DFT results

r²SCAN+rVV10 predicts that amorphous C63B20N17 (2.877 g/cc) (remark: a learned potential made the glass) has a P of 8.6 GPa.
r²SCAN+rVV10 predicts that amorphous C50Si50 (2.86 g/cc) (remark: a learned potential made the glass) has a P of -7.8 GPa.
r²SCAN+rVV10 gives amorphous Si44C26H24O6 (2.116 g/cc) (remark: a learned potential made the glass) a P of -2.4 GPa.
r²SCAN+rVV10 predicts that amorphous C81H19 (2.482 g/cc) (remark: a learned potential made the glass) has a P of 7.2 GPa.
r²SCAN+rVV10 predicts that amorphous Si86C14 (2.431 g/cc) (remark: a learned potential made the glass) has a P of -1.5 GPa.
r²SCAN+rVV10 predicts that amorphous Si57H43 at 1.873 g/cm³ (remark: a learned potential made the glass) has a P of 2.9 GPa.
r²SCAN+rVV10 gives amorphous Si70C17B13 (2.531 g/cc) (remark: a learned potential made the glass) a P of -0.8 GPa.
r²SCAN+rVV10 predicts that amorphous B61H23N16 (2.078 g/cc) (remark: a learned potential made the glass) has a P of 4.612 GPa.
r²SCAN+rVV10 gives amorphous H50B20N18C12 (2.376 g/cc) (remark: a learned potential made the glass; the glass is under strong stress) a P of 39.0 GPa.
r²SCAN+rVV10 predicts that amorphous B80Si11N9 (1.850 g/cc) (remark: a learned potential made the glass) has a P of -4.6 GPa.
r²SCAN+rVV10 gives amorphous C50H50 (1.605 g/cc) (remark: a learned potential made the glass) a P of 4.9 GPa.
r²SCAN+rVV10 predicts that amorphous B46N46H8 at 2.595 g/cm³ (remark: a learned potential made the glass) has a P of 2.3 GPa.
r²SCAN+rVV10 predicts that amorphous Si55C45 at 2.680 g/cm³ (remark: a learned potential made the glass) has a P of -9.0 GPa.
r²SCAN+rVV10 predicts that amorphous C80Si20 (2.629 g/cc) (remark: a learned potential made the glass) has a P of 2.0 GPa.
r²SCAN+rVV10 gives amorphous Si36H35N29 (2.274 g/cc) (remark: a learned potential made the glass) a P of 3.0 GPa.
r²SCAN+rVV10 predicts that amorphous Si58C19H16O7 (2.481 g/cc) (remark: a learned potential made the glass) has a P of 2.1 GPa.